Computed values

In2GaAlO6 (space group R3), +3% uniaxial strain along [11-20] | DFT (PBEsol) | calculated VBM–CBM gap 1.97 eV
HgCd3S2Se2 (space group Pmm2) | DFT (PBEsol) (remark: without LO-TO splitting) | top zone-centre optical mode 270 cm-1
Sn2Ga2S5 (space group P-3m1), on the lattice of Ge2Ga2S5 | DFT (LDA) | DOS near E_F (about ±0.2 eV) 0.179 states/eV per atom
TaNbN2 (space group C2/m) | DFT (r2SCAN) | volume per atom 10.8 Å³ per atom